First-principles data

At the DFT-HSE06 level, Au on Al's site in wurtzite AlN (P63mc) (charge +2, spin 1, about C3v symmetry, nucleus: N with 4 Al at 1.87 to 1.90 Å, 2.91 Å from the atom with the most spin, mean of 6 alike) shows a principal ¹⁴N hyperfine value (smallest in size) of 0.14 MHz, a principal ¹⁴N hyperfine value (middle in size) of 0.15 MHz, a principal ¹⁴N hyperfine value (largest in size) of 3.42 MHz and a core-polarization part of the isotropic ¹⁴N hyperfine coupling of -1.04 MHz.